First-principles data

| Crystal | Space group | System | Theory | Remark | Result |
|---|---|---|---|---|---|
| amorphous In-Ga-Zn-O (In:Ga:Zn = 3:1:2) | - | O atom (bonded to 2 In and 1 Ga; 3.23 Å from the defect) at an O vacancy (charge +2; the missing O was bonded to 2 In and 1 Zn; nearest metals Zn at 2.0 Å, In at 2.3 Å, In at 2.6 Å, Ga at 3.2 Å and Zn at 3.3 Å) | HSE06 on r²SCAN geometries | such values missed their lab check; a learned potential made the glass | oxygen-17 quadrupolar coupling C_Q 5.87 MHz |
| CHCHCHCC adsorbate on the silicon-terminated (111) face of CoSi$_{2}$ already covered by 16.1 additional silicon atoms per square nanometer | - | supercell area of 1.12 nm² | optB88-vdW//rev-vdW-DF2 | the same calculation in rev-vdW-DF2 missed its lab check on clean surfaces | reaction energy of formation from gaseous CH$_{4}$ and gaseous H$_{2}$ 7.31 eV; adsorption energy penalty vs. the clean surface (positive = weaker binding) 0.58 eV |
| Mo(110) with adsorbed BHBr | - | - | rev-vdW-DF2 | - | shortest B–Mo bond length between adsorbate and surface 2.13 Å; shortest H–Mo bond length between adsorbate and surface 1.97 Å; shortest Br–Mo bond length between adsorbate and surface 2.82 Å; B–H bond length in the adsorbate 1.27 Å; B–Br bond length in the adsorbate 2.00 Å |
| scandium-doped AlN, rocksalt phase, doping level 66.7% of cation sites | - | relaxed lattice parameters and positions (zero stress), one Sc$_{32}$Al$_{16}$N$_{48}$ SQS, no configurational averaging | r²SCAN+rVV10 | - | Al effective coordination number 5.9; mean bond distance of Al to its bonded neighbours 2.120 Å; Sc effective coordination number 5.9; mean bond distance of Sc to its bonded neighbours 2.203 Å; N effective coordination number 5.9; mean bond distance of N to its bonded neighbours 2.172 Å |
| TiN | Fm-3m, #225 | Ti vacancy migration, self-diffusion, μ limits set by elemental reference phases or by vacancy formation energy reaching zero, no competing compounds included | r2SCAN meta-GGA | this method missed its lab check; diffusion in real samples may be far faster | Ti-rich activation energy for diffusion via equilibrium vacancies 6.07 eV; N-rich activation energy for diffusion via equilibrium vacancies 3.86 eV |
| a-InGaZnO$_{4}$ (cooling rate 270 K/ps) | - | O atom (bonded to 3 Ga; 2.85 Å from the defect) at an O vacancy (charge 0; the missing O was bonded to 1 In, 1 Ga and 2 Zn; nearest metals Ga at 1.7 Å, In at 1.8 Å, Zn at 2.5 Å, Zn at 2.6 Å and Ga at 3.4 Å) | LAK on r²SCAN geometries | such values missed their lab check; a learned potential made the glass | oxygen-17 quadrupolar coupling C_Q 4.42 MHz |
| Ruddlesden-Popper Sr3Ti2O7 with 2 Zr for Ti in 2 formula units | - | lowest arrangement found, stress-free, space group P21, the ideal Ruddlesden-Popper cell's axes a ≤ b, single domain at 0 K and fixed strain | DFT-LDA | the same calculation in r2SCAN+rVV10 missed its lab check; functionals disagree on whether it's polar; the cell is polar, so this may be a frozen ferroelectric's response | minimum principal static relative permittivity 22.2; intermediate principal value of the static permittivity tensor 38.0; largest principal component of the total (electronic + ionic) static dielectric tensor 84.3 |
| C | Fd-3m, #227 | Au$_\text{C}$ center, chemical potentials referenced to the elemental phases | HSE06 hybrid DFT | not checked against measurements | formation energy (E$_{F}$ = E$_{g}$/2) 15.55 eV; q minimizing the formation energy E$_{f}$(q) at E$_{F}$ = E$_{g}$/2 above the VBM 0.00 e; charge-state +2 formation energy (E$_{F}$ at the VB maximum) 13.29 eV; charge-state +1 formation energy (E$_{F}$ at the VB maximum) 13.88 eV; charge-state 0 formation energy (E$_{F}$ at the VB maximum) 15.55 eV; charge-state -1 formation energy (E$_{F}$ at the VB maximum) 19.04 eV |